We ran r2SCAN+rVV10 on the (101) surface of AlCuSiTe₄ (I-4, No. 82) and found that its surface energy is 0.56 J m⁻². When the (11-21) surface of EuZn₅ (P6/mmm, No. 191) is calculated with r2SCAN+rVV10, the WF is 3.77 eV. We ran DFT-r2SCAN on a neutral S-site vacancy in S₂ScTl (P6₃/mmc, No. 194) (S-rich) and found that its E_form is 3.70 eV. When Hf15WO32 (P1) is calculated with DFT-r2SCAN, the calculated density is 10.53 g/cm³, the formation energy with respect to competing phases is 45 meV per atom and the cohesive energy (E_coh) is 7.70 eV/atom. When Al₃Ni₂Y (Cmcm, No. 63) is calculated with DFT-r2SCAN, the total magnetic moment per atom is 0.00 Bohr magnetons per atom. When the (101) surface of NiO₆Sr₂Te (P-1, No. 2) is calculated with DFT-r2SCAN (remark: may be polar), the surface energy is 1.73 J m⁻². When the (10-2) surface of Cu₂In₅Ti₄ (P2/m, No. 10) is calculated with DFT-r2SCAN, the surface energy is 1.23 J m⁻². When Pt₂Si₂Sn (P6₃/mmc, No. 194) is calculated with DFT-r2SCAN, the total magnetic moment per atom is 0.00 Bohr magnetons per atom. When Pt₃Sb₄Sn₂ (Pm, No. 6) is calculated with DFT-PBEsol, the mean atomic volume is 23.3 Å^3/atom. We ran r2SCAN+rVV10 on the (111) surface of calcium orthostannate (Pbam, No. 55) and found that its semilocal EA is 2.08 eV and its ionization potential (semilocal DFT) is 5.59 eV. When F₇Sb₂ (P2₁/m, No. 11) is calculated with r2SCAN+rVV10, the calculated density is 4.70 g/cm³, the formation energy with respect to competing phases is -11 meV per atom and the cohesive energy (E_coh) is 3.83 eV/atom. We ran DFT-r2SCAN on spinel MgSc₂Te₄ and found that its high-frequency dielectric constant ε∞ (r2SCAN) is 8.34. We ran DFT-r2SCAN on the (100) surface of GaRh₂Zr (I4/mmm, No. 139) and found that its WF is 4.08 eV. We ran the study of a defect (r2SCAN, against HSE06's band edges) on interstitial Se in S12A7 (I-4, No. 82) and found that its defect formation energy at mid-gap under the most favorable growth conditions is 0.16 eV and its formation energy of the interstitial with the Fermi level at midgap, referenced to the pure element is -0.45 eV. We ran DFT-r2SCAN on the (100) surface of G-phase Al₁₆Co₇Ti₆ and found that its surface energy is 2.19 J m⁻². We ran DFT-r2SCAN on Fe₄MnSi₂V (R-3m, No. 166) and found that its mean atomic volume is 10.8 Å^3/atom.